DFT results

formula	symmetry	case	theory	elastic strain energy [meV atom⁻¹]	mean in-plane stress σ∥ (positive = tensile) [GPa]
Ge6SiC	P3m1	+1.5% biaxial strain in the (0001) plane	PET-OMAD-S (machine-learned potential)	4.414	2.350